a-InGaZnO4 at a low density of 4.75 g/cm³, O atom (neighbours Ga at 1.80 Å (which has 4 O), Ga at 1.84 Å (4 O), Zn at 2.03 Å (4 O)), no defects, quench #6
functional: r²SCAN ΔSCF
remark: not checked against measurements; a learned potential made the glass
core-level O 1s binding-energy shift (relative to its element's mean in the defect-free film): 0.13 eV